First-principles data

1. α-cristobalite SiO₂, neutral vacancy on the O sublattice, 24-atom simulation cell, O-rich chemical potentials: PW91 (remark: doubtful: it includes the strain energy of another functional's geometry) defect formation enthalpy ΔH_f 4.79 eV
2. Nb₃Ir (#223), neutral vacancy on the Ir sublattice, 32-atom simulation cell, Ir-rich chemical potentials: PET-MAD-S 1.6 (machine-learned potential) defect formation enthalpy ΔH_f 4.85 eV
3. In₂Ga₃AlN₆ (#156), neutral vacancy on the N sublattice (site 3 of 6), 48-atom simulation cell, with respect to the elemental phases: r2SCAN+rVV10 (remark: doubtful: it includes the strain energy of another functional's geometry) defect formation enthalpy ΔH_f 3.11 eV
4. Al₂O₃ (#148), neutral vacancy on the Al sublattice (site 1 of 3), 70-atom simulation cell, O-rich chemical potentials: MACE-MPA-0+D3(BJ) (machine-learned potential) defect formation enthalpy ΔH_f 2.89 eV
5. FeCuIr₄Se₈ (#216), neutral Fe antisite on the Ir site, 28-atom simulation cell, with respect to the elemental phases: LDA (remark: not the ground state; doubtful: it includes the strain energy of another functional's geometry) defect formation enthalpy ΔH_f 0.24 eV
6. Ga3AlO6 (Cm), neutral Ga vacancy (site 1 of 3), 30-atom cell, from the pure elements: PBE defect formation enthalpy ΔH_f 9.01 eV
7. face-centered cubic Ag, neutral Ag vacancy, 27-atom simulation cell, with respect to the elemental phases: rev-vdW-DF2 (remark: doubtful: it includes the strain energy of another functional's geometry) defect formation enthalpy ΔH_f 1.04 eV; vs experiment: Ag (Fm-3m): vacancy formation energy = 1.09 eV (length and x-ray expansion)
8. V₂S₂SeTe (#156), neutral vacancy on the S sublattice (site 3 of 4), 36-atom simulation cell, with respect to the elemental phases: PBE+D3(BJ) defect formation enthalpy ΔH_f 1.92 eV